DFT results

HSE06+D3(BJ)//r2SCAN+rVV10 predicts that a single W adatom on clean MgO(100) (remark: the same calculation in r2SCAN+rVV10 missed its lab check on metal adatoms) has an atomic adsorption energy with respect to the isolated atom (negative means binding) of -1.697 eV.